Cd3HgZn2Te6 (space group P3m1); PET-OMat-S (machine-learned potential); G_Hill: 14.93 GPa; VRH-averaged elastic modulus E: 39.39 GPa; elastic stiffness c11: 56.42 GPa; elastic stiffness c12: 28.63 GPa; elastic stiffness c13: 22.33 GPa; elastic stiffness c33: 66.99 GPa
ScAl4Sb5 (space group I-4, tetragonal); SevenNet-l3i5 (machine-learned potential); G_Hill: 9.70 GPa; VRH-averaged elastic modulus E: 27.06 GPa; elastic stiffness c11: 51.32 GPa; elastic stiffness c12: 36.29 GPa; elastic stiffness c13: 39.30 GPa; elastic stiffness c33: 55.57 GPa
Mg2HfZrRh4 (space group P4/mmm); PET-MAD-S 1.6 (machine-learned potential); G_Hill: 69.90 GPa; VRH-averaged elastic modulus E: 182.7 GPa; elastic stiffness c11: 255.0 GPa; elastic stiffness c12: 98.54 GPa; elastic stiffness c13: 119.3 GPa; elastic stiffness c33: 236.2 GPa
BaCu2InSn (space group I-4m2, tetragonal); PET-MAD-S 1.6 (machine-learned potential); G_Hill: 27.97 GPa; VRH-averaged elastic modulus E: 71.30 GPa; elastic stiffness c11: 92.36 GPa; elastic stiffness c12: 22.91 GPa; elastic stiffness c13: 42.25 GPa; elastic stiffness c33: 75.19 GPa
Mg6LaSc (space group P4/mmm); PET-OMat-S (machine-learned potential); G_Hill: 25.03 GPa; VRH-averaged elastic modulus E: 61.24 GPa; elastic stiffness c11: 82.02 GPa; elastic stiffness c12: 2.07 GPa; elastic stiffness c13: 27.65 GPa; elastic stiffness c33: 53.17 GPa
Mg2GeSe4 (space group I-42m, tetragonal); GGA-PBEsol; G_Hill: 10.49 GPa; VRH-averaged elastic modulus E: 27.93 GPa; elastic stiffness c11: 43.05 GPa; elastic stiffness c12: 17.43 GPa; elastic stiffness c13: 24.88 GPa
Ag2SnCl6 (space group R-3, rhombohedral); GGA-PBEsol; G_Hill: 4.03 GPa; VRH-averaged elastic modulus E: 10.45 GPa; elastic stiffness c11: 39.93 GPa; elastic stiffness c12: 21.93 GPa; elastic stiffness c13: 0.36 GPa
IrPtCu6 (space group P4/mmm, tetragonal); PET-MAD-S 1.6 (machine-learned potential); G_Hill: 74.34 GPa; VRH-averaged elastic modulus E: 194.7 GPa; elastic stiffness c11: 223.2 GPa; elastic stiffness c12: 145.2 GPa; elastic stiffness c13: 142.2 GPa; elastic stiffness c33: 228.0 GPa
V2MoSi (space group P42/mmc); PET-OMAD-S (machine-learned potential); G_Hill: 120.8 GPa; VRH-averaged elastic modulus E: 304.0 GPa; elastic stiffness c11: 383.2 GPa; elastic stiffness c12: 119.0 GPa; elastic stiffness c13: 118.5 GPa; elastic stiffness c33: 409.6 GPa
ordered CaIn1.5Ga0.5Te4 (space group Pm, monoclinic); PET-OMat-S (machine-learned potential); G_Hill: 9.39 GPa; VRH-averaged elastic modulus E: 24.88 GPa; Voigt-Reuss-Hill Poisson ratio ν_VRH: 0.325; longitudinal wave velocity of the polycrystalline aggregate: 2.640 km/s; S-wave velocity of the polycrystalline material: 1.344 km/s; Debye temperature (elastic): 137.6 K
Mg4HgZnTe6 (space group P3m1); SevenNet-l3i5 (machine-learned potential); G_Hill: 11.82 GPa; VRH-averaged elastic modulus E: 31.67 GPa; elastic stiffness c11: 48.92 GPa; elastic stiffness c12: 26.94 GPa; elastic stiffness c13: 22.33 GPa; elastic stiffness c33: 55.51 GPa
YCoH6 (space group R-3m); PET-OMat-S (machine-learned potential); G_Hill: 50.11 GPa; VRH-averaged elastic modulus E: 124.6 GPa; elastic stiffness c11: 166.4 GPa; elastic stiffness c12: 42.78 GPa; elastic stiffness c13: 40.07 GPa; elastic stiffness c33: 149.6 GPa
RhAl3 (space group P6_3/mmc, hexagonal); PET-OMat-S (machine-learned potential); G_Hill: 51.51 GPa; VRH-averaged elastic modulus E: 136.6 GPa; elastic stiffness c11: 218.7 GPa; elastic stiffness c12: 136.8 GPa; elastic stiffness c13: 51.07 GPa; elastic stiffness c33: 262.7 GPa
ZrTiPbO2 (space group Cmcm, orthorhombic); MACE-MPA-0 (machine-learned potential); G_Hill: 14.72 GPa; VRH-averaged elastic modulus E: 41.83 GPa; maximum zone-centre vibrational frequency of the computational cell: 480.5 cm^-1; ΔH_mix relative to Zr2PbO2 (I4/mmm) and Ti2PbO2 (I4/mmm): 15.29 meV atom⁻¹; Voigt-Reuss-Hill Poisson ratio ν_VRH: 0.421; longitudinal wave velocity of the polycrystalline aggregate: 3.639 km/s
LaAgNiZn (space group R3m, rhombohedral); PET-OMat-S (machine-learned potential); G_Hill: 22.47 GPa; VRH-averaged elastic modulus E: 60.86 GPa; elastic stiffness c11: 107.7 GPa; elastic stiffness c12: 61.91 GPa; elastic stiffness c13: 50.19 GPa; elastic stiffness c33: 90.82 GPa
Mo8CrW (space group P-1, triclinic); PET-OMat-S (machine-learned potential); G_Hill: 111.1 GPa; VRH-averaged elastic modulus E: 290.0 GPa; maximum zone-centre vibrational frequency of the computational cell: 258.6 cm^-1; ΔH_mix relative to Mo4Cr (I4/m) and Mo4W (I4/m): 6.679 meV atom⁻¹; Voigt-Reuss-Hill Poisson ratio ν_VRH: 0.305; longitudinal wave velocity of the polycrystalline aggregate: 6.057 km/s
In3Al3Sb2As4 (space group P3m1, trigonal); GGA-PBEsol; G_Hill: 28.08 GPa; VRH-averaged elastic modulus E: 72.14 GPa; elastic stiffness c11: 98.53 GPa; elastic stiffness c12: 38.91 GPa; elastic stiffness c13: 30.53 GPa; elastic stiffness c33: 105.1 GPa
ordered Nb0.5Ta0.5Mo2 (space group P3m1, trigonal); PET-MAD-S 1.6 (machine-learned potential); G_Hill: 78.89 GPa; VRH-averaged elastic modulus E: 204.5 GPa; elastic stiffness c11: 272.6 GPa; elastic stiffness c12: 120.5 GPa; elastic stiffness c13: 111.7 GPa; elastic stiffness c33: 271.8 GPa
ordered CuGaTe1.5Se0.5 (space group C2, monoclinic); r²SCAN; G_Hill: 28.94 GPa; VRH-averaged elastic modulus E: 74.36 GPa; maximum zone-centre vibrational frequency of the computational cell: 222.5 cm^-1; ΔH_mix relative to CuGaSe2 (I-42d) and CuGaTe2 (I-42d): 12.08 meV atom⁻¹; Voigt-Reuss-Hill Poisson ratio ν_VRH: 0.284; longitudinal wave velocity of the polycrystalline aggregate: 4.057 km/s
Ag2HgSnSTe3 (space group Cm, monoclinic); SG4; G_Hill: 12.48 GPa; VRH-averaged elastic modulus E: 33.86 GPa; Voigt-Reuss-Hill Poisson ratio ν_VRH: 0.356; longitudinal wave velocity of the polycrystalline aggregate: 2.925 km/s; S-wave velocity of the polycrystalline material: 1.382 km/s; Debye temperature (elastic): 148.8 K
Nb4InC2P (space group P-6m2); GGA-PBEsol; G_Hill: 114.6 GPa; VRH-averaged elastic modulus E: 287.1 GPa; elastic stiffness c11: 325.8 GPa; elastic stiffness c12: 87.24 GPa; elastic stiffness c13: 151.3 GPa; elastic stiffness c33: 311.8 GPa
MgSc2Ni (space group P4/mmm, tetragonal); MACE-MPA-0 (machine-learned potential); G_Hill: 29.81 GPa; VRH-averaged elastic modulus E: 76.69 GPa; elastic stiffness c11: 112.1 GPa; elastic stiffness c12: 33.69 GPa; elastic stiffness c13: 47.88 GPa; elastic stiffness c33: 66.48 GPa
SrZn2F6 (space group C2/m, monoclinic); SevenNet-l3i5+D3(BJ) (machine-learned potential); G_Hill: 21.83 GPa; VRH-averaged elastic modulus E: 58.45 GPa; Voigt-Reuss-Hill Poisson ratio ν_VRH: 0.339; longitudinal wave velocity of the polycrystalline aggregate: 4.692 km/s; S-wave velocity of the polycrystalline material: 2.316 km/s; Debye temperature (elastic): 313.4 K
BaGeF (space group R-3m, rhombohedral); SevenNet-l3i5 (machine-learned potential); G_Hill: 14.19 GPa; VRH-averaged elastic modulus E: 38.63 GPa; Voigt-Reuss-Hill Poisson ratio ν_VRH: 0.361; longitudinal wave velocity of the polycrystalline aggregate: 3.619 km/s; S-wave velocity of the polycrystalline material: 1.689 km/s; Debye temperature (elastic): 192.4 K